First-principles data

Calculations on the gas-phase ion-pair formation e⁻ + c-C5HF7 → C5HF6⁺ (SMILES F[C]1C(F)=CC(F)(F)C1(F)F) + F⁻ + e⁻ (parent molecule: 1,3,3,4,4,5,5-heptafluorocyclopentene) with r2SCAN-D4//ωB97X-D3(BJ) (remark: not checked against measurements) yield a thermochemical threshold at 0 K of 9.90 eV. Calculations on orthorhombic WCoP in Pnma (r2SCAN structure, axes b < a < c) with r2SCAN with spin–orbit coupling yield an average carrier speed at the Fermi level of 2.74 ×10⁵ m/s. Calculations on an O atom (bonded to 2 In and 1 Zn; to 3 In and 1 Zn without the defect; 2.30 Å from the defect) at an O vacancy (charge +2; the missing O was bonded to 3 In and 1 Zn; nearest metals In at 2.5 Å, In at 2.5 Å, In at 2.6 Å, Zn at 2.7 Å and In at 3.3 Å) in a-InGaZnO (In:Ga:Zn = 10:1:1) with r2SCAN meta-GGA (remark: not checked against measurements; a learned potential made the glass; without the cell's charged background, about 0.2 eV higher per unit of positive charge; with the core hole its sign may differ) yield an O 1s XPS binding energy shift (initial-state approximation) referenced to the mean of all O sites in the defect-free film of 0.19 eV and an O 1s binding energy shift in the initial-state approximation, relative to the same atom without the defect of 0.08 eV. Calculations on H at the coincidence-site-lattice (CSL) interface of Cu(111) and trigonal Ta2N(0001) with Ta termination (one solute atom per 0.72 nm², matched at 13:9 surface cells, rotated by 13.9°, Ta2N strained by -1.2% and -1.2%) with RPBE (remark: not checked against measurements; an idealized interface, with no sites tried inside the Ta2N) yield a min E_seg vs. interstitial solute in bulk Cu (E_seg < 0: segregation favored) of -0.50 eV. Calculations on a Ga atom (neighbours O at 1.82, 1.86, 1.87 and 1.88 Å; nearest metal Ga at 2.74 Å) in a-InGaZnO (In:Ga:Zn = 2:1:3) (defect-free, quenched sample 1) with r2SCAN ΔSCF (remark: not checked against measurements; a learned potential made the glass) yield a core-electron binding energy shift ΔCEBE of Ga 2p from the Ga mean in the defect-free film of 0.10 eV. Calculations on gaseous GeH3(iPr) with PBE0-D3(BJ) yield a permanent electric dipole moment of 0.90 D, a HOMO level of -7.90 eV, a calculated HOMO–LUMO gap of 7.67 eV, a ZPVE of 305.8 kJ/mol, a standard absolute molar entropy, 298 K of 339 J/(mol K) and a harmonic wavenumber of the most intense infrared absorption of 2128 1/cm. Calculations on Al dissolved in trigonal Ta2C in P-3m1 (rich limits set by the pure elements or spontaneous vacancies, ignoring other compounds) with optB86b-vdW on r2SCAN geometries (remark: the same calculation in r2SCAN missed its lab check) yield an activation energy for Ta-vacancy-mediated diffusion at equilibrium under Ta-rich conditions, referenced to the most stable site of 8.20 eV and an equilibrium activation energy Q for diffusion via Ta vacancies in the C-rich limit, measured from its lowest-energy site of 7.20 eV. Calculations on an O atom (neighbours Zn at 1.96 Å (which has 4 O), Zn at 1.97 Å (4 O), Zn at 2.01 Å (4 O), In at 2.22 Å (6 O)) in amorphous In-Ga-Zn oxide (In:Ga:Zn = 1:1:4) (defect-free, quenched sample 1, 1 eV broadening, energy scale calibrated to ZnO's measured peak) with LAK with a full core hole on r2SCAN geometries (remark: not checked against measurements; a learned potential made the glass) yield an O K-edge absorption intensity at the top of peak 1 of 4 (as a cross section) of 0.76 Mb, an oxygen K-edge photoabsorption cross section at peak 2 of 4 of 0.88 Mb, an O K-edge NEXAFS cross section at the 3rd of 4 maxima of 0.78 Mb and an oxygen K-edge X-ray absorption cross section at peak 4 of 4 of 0.43 Mb. Calculations on the gas-phase ion-pair formation e⁻ + MoO2(OMe)2 → MoO2(OMe)⁻ + OCH3⁺ (rearranged) + e⁻ with PBE0-D3(BJ)//ωB97X-D3(BJ) (remark: not checked against measurements) yield a thermochemical threshold at 0 K of 9.70 eV. Calculations on ZrAl in Cmcm (0.2 at.% excess Zr) with PBEsol + transition-state theory with r2SCAN vibrations (remark: the same calculation in r2SCAN missed its lab check on diffusion in compounds; a lower path may exist) yield an activation energy for net-transport (not tracer) diffusion of Zr along the a axis at 300 °C of 2.87 eV, a log10 of the mass-transport (non-tracer) diffusion coefficient of Zr along the a axis in cm²/s at 100 °C of -42.9, a log10 of the mass-transport (non-tracer) diffusion coefficient of Zr along the a axis in cm²/s at 300 °C of -29.4 and a log10 of the mass-transport (non-tracer) diffusion coefficient of Zr along the a axis in cm²/s at 400 °C of -25.6. With r2SCAN+rVV10, we obtain for the band of the N-H stretch of hydrogen-bonded NH bonded to two Si (mixed with the N-H stretch of weakly hydrogen-bonded NH bonded to two Si; one mode per cell) at the reacting site after the step Mo(CO)6 → Mo(CO)5* + CO on β-Si3N4(0001) covered with NH2 (6.0 nm⁻²) and NH (6.0 nm⁻²) (1.5 nm² cell) (remark: such values missed their lab check in r2SCAN+rVV10; the product may have lower forms; rough for a hydrogen-bonded group) a fundamental frequency in the Morse oscillator model of 3304 1/cm. Calculations on an O atom (bonded to 3 Ga; 3.87 Å from the defect) at an O vacancy (charge 0; the missing O was bonded to 1 Ga and 3 Zn; nearest metals Ga at 1.6 Å, Zn at 1.7 Å, Zn at 2.5 Å, Zn at 2.6 Å and Zn at 3.7 Å) in low-density a-InGaZnO4 (ρ = 5.24 g/cm³) with HSE06 on r2SCAN geometries (remark: such values missed their lab check; a learned potential made the glass) yield an electric quadrupole coupling constant C_Q of the O-17 nucleus of 6.02 MHz. Calculations on the gas-phase reaction La(EtCp)3 → La(EtCp)2 + EtCp with PBE0-D3(BJ) (remark: not checked against measurements) yield a ΔH_diss(298 K) of the bond of 403.0 kJ/mol and an entropy of reaction at 298 K and 1 bar of 213 J/(mol K). Calculations on an O atom (bonded to H and C; donating an H bond to O) of intact adsorbed acetylacetone (enol) on clean (110) surface of InP (coverage 0.68 per nm²) with r2SCAN on r2SCAN+rVV10 geometries (remark: less sure, as electrons probably drifted into a level that the hole pulls down) yield an O Bader charge (core-hole state, incl. hole charge) of -0.77 e and a Bader electrons gained by the adsorbate upon core-hole creation (overestimates the charge transfer) of 0.24. With rev-vdW-DF2, we obtain for Co(CH2CHCH2)(CO)3 adsorbed on Co/Si-terminated CoSi2(110) (remark: this method missed its lab check) a ΔE_ads (negative for stable adsorption) of -0.53 eV and a ΔEf [Co(s), CH4(g), H2O(g), H2(g) reference] of 8.52 eV. With r2SCAN+rVV10, we obtain for the reaction O(surface) + 1/2 S2(g) → S(surface) + 1/2 O2(g) on rearranged form of bare β-Ga2O3(010), after replacing 5.1 O per nm² by S (1.37 nm² cell) (remark: not checked against measurements) an average ΔE of reaction over the coverage range from zero to the present coverage of 0.70 eV. Calculations on SiCl2* → SiCl* + Cl* on Rh(111) with r2SCAN+rVV10//rev-vdW-DF2 (remark: the same calculation in rev-vdW-DF2 missed its lab check; the slab's lower magnetic state isn't used) yield an Ea from the adsorbed reactant of 0.14 eV and a transition-state energy relative to the gas-phase reactant of -3.87 eV. Calculations on breakdown of Ru(C2H5)(CO) already adsorbed on ruthenium (10-11) into Ru(CO)* and C2H5* with RPBE//rev-vdW-DF2 (remark: this method puts whole depositions too far uphill) yield an energy change of the surface reaction, each species adsorbed on its own of 0.04 eV. Calculations on the gas-phase ligand exchange TiF4 + AlI3 → TiF3I + AlFI2 with ωB97X-D3(BJ) yield a ΔS_rxn at 298 K and 1 bar of 24.8 J/(mol K) and a vibrational zero-point term in ΔrH of 0.2 kJ/mol. With DFT (PBEsol), we obtain for wurtzite AlN with 16.7% Zn and 16.7% Si on the cation sublattice (stress-free, one quasi-random Al32Zn8Si8N48 cell) (remark: the same calculation in r2SCAN+rVV10 missed its lab check) an ε∞ perpendicular to c of 4.86 and an electronic dielectric constant along [0001] of 5.09. Calculations on an isolated Sc⁰–Rh⁰ atom pair (lowest electronic state found, spin-unrestricted) with scalar-relativistic r2SCAN yield a ⟨S²⟩(R = 0.25 Å) of 0.00, a ⟨S²⟩(R = 0.3 Å) of 0.00, a ⟨S²⟩(R = 0.35 Å) of 0.00, a ⟨S²⟩(R = 0.4 Å) of 2.01, a ⟨S²⟩(R = 0.45 Å) of 1.01 and a ⟨S²⟩(R = 0.5 Å) of 1.01. With optB88-vdW//rev-vdW-DF2, we obtain for CH3C(CH2)CH2* + O* -> CH3C(CH)CH2* + OH* on Mo (321) (remark: the same calculation in rev-vdW-DF2 missed its lab check) an E_act vs. separately adsorbed reactants of 1.46 eV. With transition-state theory with Eckart tunneling on PBE0-D3(BJ)//ωB97X-D3(BJ), we obtain for the gas-phase abstraction pathway from IrH(CO)4 + CH3 to Ir(CO)4 + CH4 (remark: not checked against measurements; strong spin-orbit coupling is left out) a log₁₀ of the rate coefficient in cm³ molecule⁻¹ s⁻¹ at 100 °C in the high-pressure limit of -12.3, a log₁₀ of the rate coefficient in cm³ molecule⁻¹ s⁻¹ at 200 °C in the high-pressure limit of -12.4, a log₁₀ of the rate coefficient in cm³ molecule⁻¹ s⁻¹ at 300 °C in the high-pressure limit of -12.4 and a log₁₀ of the rate coefficient in cm³ molecule⁻¹ s⁻¹ at 400 °C in the high-pressure limit of -12.4. With r2SCAN+rVV10, we obtain for a freestanding (01-12)-oriented α-Al2O3 (corundum structure, R-3c) film 6 cation layers thick (indexed on a 4.8 × 4.8 × 13.0 Å cell, bare) (remark: not checked against measurements) an ECN of cation layer 1 from each surface, averaged over the two sides of 4.8, an ECN of cation layer 2 from each surface, averaged over the two sides of 5.8 and an ECN of cation layer 3 from each surface, averaged over the two sides of 5.8.